Calculated properties

At the DFT (PBE) level, WPtPd2Si4 [Pm] shows a density of 9.666 g/cm³, a mean distance to the nearest neighbour of 2.490 Å, a lattice constant a of 5.746 Å, a lattice constant b of 3.274 Å, a lattice constant c of 6.430 Å and a β of the conventional cell of 90.45 °.